Computed values

According to r2SCAN, an O atom (bonded to 1 In, 1 Ga and 2 Zn; 3.95 Å from the defect) at interstitial H (charge +1; as a hydroxyl; nearest metals Zn at 2.5 Å, In at 2.6 Å, Zn at 2.6 Å, In at 2.8 Å and In at 3.0 Å) in amorphous InGaZnO4 of low density (4.75 g/cm³) (remark: not checked against measurements; a learned potential made the glass; without the cell's charged background, about 0.2 eV higher per unit of positive charge; with the core hole its sign may differ) has an O 1s binding energy shift in the initial-state approximation, relative to the O mean in the pristine film of 0.34 eV and a ΔE_B(O 1s, initial state) with respect to the same site in the defect-free cell of 0.10 eV.